Calculated properties

cubic diindium trioxide, Al at the In position (Al(In)), 0 charge state, on the 6-fold coordinated In site (In–O = 2.18 Å)
functional: DFT (r2SCAN)
remark: such values missed their lab check, which had only other elements
initial-state In 3d binding-energy shift from the perfect crystal (mean over 6 atoms 3.3 Å from the defect's centre): 0.03 eV
initial-state In 3d binding-energy shift from the perfect crystal (mean over 3 atoms 3.8 Å from the defect's centre): 0.02 eV
initial-state In 3d binding-energy shift from the perfect crystal (one atom 5.1 Å from the defect's centre): 0.04 eV